Q: What does r2SCAN+rVV10 give for RbPtPb3 in P63/mmc?
A: The volumetric mass density is 9.85 g/cm3, the energy of cohesion is 3.44 eV per atom and the N(EF) is 0.57 per eV per atom.

Q: What does r²SCAN give for PdRb2F6 in P63mc, No. 186?
A: The volumetric mass density is 4.34 g/cm3, the signed distance to the hull of all other phases (positive above) is -68 meV atom⁻¹ and the energy of cohesion is 3.55 eV per atom.

Task: estimate the r²SCAN result for Mn4ZrP2 in P4/nmm, No. 129.
Answer: volumetric mass density 5.99 g/cm3, signed distance to the hull of all other phases (positive above) 80 meV atom⁻¹, energy of cohesion 4.27 eV per atom and N(EF) 0.43 per eV per atom

Task: estimate the r2SCAN+rVV10 result for PaCI3 in C2/m, No. 12.
Answer: volumetric mass density 6.31 g/cm3, energy of cohesion 4.45 eV per atom and N(EF) 0.226 per eV per atom